Calculated properties

magnesium cluster containing 5 atoms, supported on ruthenium(0001), lowest heaped or upright form by r²SCAN+rVV10 (remark: the program warned about an electronic state) -> minimum Mg–Mg distance within the cluster 2.98 angstrom, closest contact with a surface Ru atom 2.62 angstrom, net atomic charge summed over the cluster, Bader method 3.97 e, cluster-projected net spin moment, Hirshfeld scheme 0.0 μ_B, adhesion energy relative to the free cluster frozen in its supported geometry (positive = bound) 10.20 eV
a 5-atom Mg cluster on bare InP(110), lowest flat-lying form by r²SCAN+rVV10 (remark: the flat form isn't level) -> minimum Mg–Mg distance within the cluster 2.95 angstrom, closest contact with a surface P atom 2.50 angstrom, net atomic charge summed over the cluster, Bader method 5.93 e, cluster-projected net spin moment, Hirshfeld scheme 0.0 μ_B, adhesion energy relative to the free cluster frozen in its supported geometry (positive = bound) 7.51 eV
2-atom Mg cluster on the bare GaN(10$\bar{1}$0) surface, lowest flat-lying form by r²SCAN+rVV10 -> minimum Mg–Mg distance within the cluster 3.32 angstrom, closest contact with a surface N atom 2.09 angstrom, net atomic charge summed over the cluster, Bader method 3.13 e, cluster-projected net spin moment, Hirshfeld scheme 0.0 μ_B, adhesion energy relative to the free cluster frozen in its supported geometry (positive = bound) 3.59 eV
a 2-atom Mg cluster on hydroxylated monoclinic HfO2(-111), with 2.3 terminal OH and 2.3 bridging OH per nm², lowest flat-lying form by r²SCAN+rVV10 (remark: may include a change of the surface itself) -> minimum Mg–Mg distance within the cluster 2.85 angstrom, closest contact with a surface O atom 1.97 angstrom, cluster-projected net spin moment, Hirshfeld scheme 0.2 μ_B, adhesion energy relative to the free cluster frozen in its supported geometry (positive = bound) 2.49 eV